Computed values

1. half-Heusler SnAuY: r2SCAN ωLO,max 169 cm⁻¹
2. B6O in Cmcm, no. 63: r2SCAN ωLO,max 1152 cm⁻¹
3. BaCa2In6O12 in P-6: r2SCAN ωLO,max 618 cm⁻¹
4. CaGeP2O8 in C2/c, no. 15: r2SCAN ωLO,max 1238 cm⁻¹